r²SCAN+rVV10 predicts that RbMn3CrO8 [P2/m] (remark: the magnetic order is undecided) has a magnetic moment of 0.46 μB per atom.

DFT-r2SCAN gives SrMgAl [Pnma] a magnetic moment of 0.00 μB per atom.

r²SCAN+rVV10 predicts that OsO2F [C2/c] has a magnetic moment of 0.00 μB per atom.

DFT-r2SCAN gives MnVN2 [P4/mmm] a magnetic moment of 0.00 μB per atom.

DFT-r2SCAN predicts that CaMnSi2 [Cmcm] has a magnetic moment of 0.00 μB per atom.

DFT-r2SCAN predicts that Sm2CuIn3 [Pmm2] (remark: 4f moments left out) has a magnetic moment of 0.00 μB per atom.

r²SCAN+U predicts that RbCr2F6 [P212121] has a magnetic moment of 0.00 μB per atom.

r²SCAN+rVV10 predicts that K4PdSe5 [Pmma] has a magnetic moment of 0.00 μB per atom.

r²SCAN+rVV10 gives Sr4SbI5 [Cmmm] a magnetic moment of 0.00 μB per atom.

DFT-r2SCAN predicts that Ca3In2Te4 [P-3m1] has a magnetic moment of 0.00 μB per atom.

DFT-PBE predicts that Eu3Pt4In2 [C2/c] has a magnetic moment of 2.29 μB per atom.

DFT-r2SCAN predicts that PmAu5Zn [P4/nmm] (remark: 4f moments left out) has a magnetic moment of 0.00 μB per atom.

r²SCAN+U gives CoSi2O5 [Cccm] a magnetic moment of 0.00 μB per atom.

r²SCAN+U gives Lu2CoMoO6 [P21/m] a magnetic moment of 0.00 μB per atom.

r²SCAN+rVV10 predicts that KH3C2O6 [R-3] has a magnetic moment of 0.00 μB per atom.

DFT-PBE predicts that CrSeCl [F-43m] has a magnetic moment of 0.00 μB per atom.

r²SCAN+rVV10 predicts that TlBiXeO2 [Cmcm] has a magnetic moment of 0.00 μB per atom.

r²SCAN+U gives KMgNiF6 [P42/mmc] a magnetic moment of 0.00 μB per atom.

DFT-r2SCAN predicts that Gd2MnFeC4 [Amm2] has a magnetic moment of 1.22 μB per atom.

r²SCANh gives Sr4CdO5 [I4/m] a magnetic moment of 0.00 μB per atom.

vdW-DF-cx gives Ba2SrI6 [P-62m] a magnetic moment of 0.00 μB per atom.

r²SCAN+U predicts that Fe7O12 [P-1] has a magnetic moment of 0.21 μB per atom.

DFT-r2SCAN gives sulvanite Cu3NbS4 a magnetic moment of 0.00 μB per atom.

r²SCAN+rVV10 gives YZn3P3 [R3m] a magnetic moment of 0.00 μB per atom.

r²SCAN+rVV10 predicts that K2NiVCl6 [I4/m] has a magnetic moment of 0.00 μB per atom.

DFT-r2SCAN predicts that TiMoSn [P63/mmc] has a magnetic moment of 0.57 μB per atom.

r²SCAN+U predicts that BaCo2O3(CO3) [P1] has a magnetic moment of 0.00 μB per atom.

DFT-PBE predicts that Cu4Mn3O8 [C2/m] has a magnetic moment of 0.00 μB per atom.

DFT-r2SCAN predicts that Ca2Cu2ZnGe3 [P21/m] has a magnetic moment of 0.00 μB per atom.

r²SCANh gives Mg3ZnS4 [P2/m] a magnetic moment of 0.00 μB per atom.

DFT-PBE gives SrIn4 [C2/m] a magnetic moment of 0.00 μB per atom.

r²SCAN+U predicts that hematophanite (Pb4Fe3O8Cl) has a magnetic moment of 0.00 μB per atom.